Computed values

titanium tantalum vanadium oxide TiTaVO₆ [P4̄2₁m]; r2SCAN; formation enthalpy: -3.1 eV atom⁻¹
SSb₂Sc₃ [P3̄m1]; r2SCAN+rVV10, for the best-conducting or the mean polarisation (remark: above a zero of ε1 at 1.05 eV that is too damped to count); lowest plasmon resonance energy (max-conductivity or avg. polarization): 16.97 eV